- H2NaP (space group #15): r2SCAN theoretical bandgap 2.65 eV
- CuMgScS3 (space group P21/m): r2SCAN Vzz(Cu) 2.77 ×10²¹ V/m², η of the EFG at Cu 0.10, magnitude of CQ(Cu) 14.7 MHz, highest-frequency Cu NQR line 7.37 MHz, Vzz(Mg) 0.83 ×10²¹ V/m², η of the EFG at Mg 0.60